r2SCAN predicts that substitutional Al on the Ge site (Al_{Ge}) (site 4 of 8) in SnGe8C (space group Cm) (on 1 of 24 sublattice sites) has a substitution energy of 0.3 eV.
r2SCAN predicts that substitutional W on the Nb site (W_{Nb}) in Mg4ZrNb3N8 (space group R-3m) (on 1 of 6 sublattice sites) has a substitution energy of 2.0 eV.
HSE06 gives Pd substituting for Al (13-fold site) in Fe3Al2Si3 (space group P-1) (1 in 8) (remark: doubtful: it includes the strain energy of another functional's geometry) a substitution energy of 1.6 eV.
r2SCAN+D3(BJ) predicts that substitutional Nb on the W site (Nb_{W}) (next to 6 S) in WSSe (space group P-6m2) (on 1 of 8 sublattice sites) has a substitution energy of -1.2 eV.
PBEsol gives substitutional Sb on the Si site (Sb_{Si}) (5-fold site) in ZrNi2Si3 (space group C2/m) (on 1 of 24 sublattice sites) a substitution energy of 1.4 eV.
HSE06 gives Se substituting for Sb in GaAlSb2 (space group C222) (1 in 16) (remark: doubtful: it includes the strain energy of another functional's geometry) a substitution energy of -0.4 eV.
WC gives substitutional Pd on the Ti site (Pd_{Ti}) in cubic SrTiO3 (space group Pm-3m) (on 1 of 8 sublattice sites) (remark: doubtful: it includes the strain energy of another functional's geometry) a substitution energy of 9.0 eV.
PET-OMat-S (machine-learned potential) gives substitutional Si on the C site (Si_{C}) (site 3 of 3) in Ti5RuAlC3 (space group R3m) (on 1 of 12 sublattice sites) a substitution energy of 3.4 eV.
r2SCAN+D3(BJ) gives substitutional Se on the S site (Se_{S}) (site 2 of 2) in Al2S2ClBr (space group Cm) (on 1 of 12 sublattice sites) a substitution energy of 0.5 eV.
optB88-vdW gives substitutional Mg on the Pt site (Mg_{Pt}) (next to 2 Cu and 10 Pt) in Pt7Cu (space group Fm-3m) (on 1 of 28 sublattice sites) (remark: doubtful: it includes the strain energy of another functional's geometry) a substitution energy of -1.7 eV.
r2SCAN gives substitutional Pt on the Cd site (Pt_{Cd}) in CdAs2 (space group I4_122) (on 1 of 8 sublattice sites) a substitution energy of 0.9 eV.
HSE06 predicts that substitutional Pb on the Ge site (Pb_{Ge}) (site 2 of 2) in ordered Sn0.5Ge0.5Te (space group Pm) (on 1 of 8 sublattice sites) (remark: doubtful: it includes the strain energy of another functional's geometry) has a substitution energy of -0.8 eV.
HSE06 gives Bi substituting for S in LiSbS (space group P21/m) (1 in 8) a substitution energy of 3.1 eV.
MACE-MPA-0 (machine-learned potential) gives Ga substituting for Zn (site 4 of 5) in MgZn5S4Se2 (space group Cm) (1 in 10) a substitution energy of 0.5 eV.
HSE06 predicts that substitutional S on the P site (S_{P}) (site 6 of 6) in In4Ga3P6As (space group Imm2) (on 1 of 12 sublattice sites) (remark: doubtful: it includes the strain energy of another functional's geometry) has a substitution energy of 0.6 eV.
r2SCAN gives substitutional S on the N site (S_{N}) (next to 3 Hf and 3 Zr) in Hf2Zr2VN5 (space group R-3m) (on 1 of 20 sublattice sites) (remark: doubtful: two programs disagree under PBEsol) a substitution energy of 1.1 eV.
PBEsol gives substitutional Ag on the Cd site (Ag_{Cd}) in cubic RbCdF3 (space group Pm-3m) (on 1 of 7 sublattice sites) a substitution energy of 3.4 eV.
HSE06 predicts that substitutional Ca on the Na site (Ca_{Na}) (12-fold site) in Na2Ge3P3 (space group P-1) (on 1 of 8 sublattice sites) (remark: doubtful: the cell isn't fully relaxed) has a substitution energy of -0.1 eV.
BEEF-vdW predicts that Pt substituting for Ta in M-type GdTaO4 (space group C2/c) (1 in 4) (remark: doubtful: it includes the strain energy of another functional's geometry) has a substitution energy of 10.3 eV.
r2SCAN+SOC predicts that substitutional Ge on the Si site (Ge_{Si}) in β-ZrSi (on 1 of 12 sublattice sites) has a substitution energy of 0.3 eV.
HSE06 gives Pb substituting for Ga in chalcopyrite CuGaTe2 (space group I-42d) (1 in 8) (remark: doubtful: it includes the strain energy of another functional's geometry) a substitution energy of 1.4 eV.
rMS-RPBEl predicts that substitutional Mg on the Al site (Mg_{Al}) in Ti2AlN MAX phase (on 1 of 8 sublattice sites) (remark: doubtful: it includes the strain energy of another functional's geometry) has a substitution energy of 1.2 eV.
r2SCAN+D3(BJ)+SOC gives substitutional Cu on the Au site (Cu_{Au}) (site 2 of 4) in Pt2PdAu9 (space group P4/mmm) (on 1 of 18 sublattice sites) (remark: doubtful: it includes the strain energy of another functional's geometry) a substitution energy of -0.2 eV.
rev-vdW-DF2 gives substitutional Y on the Sc site (Y_{Sc}) (11-fold site) in Sc6WSb2 (space group P31m) (on 1 of 18 sublattice sites) (remark: doubtful: it includes the strain energy of another functional's geometry) a substitution energy of -0.2 eV.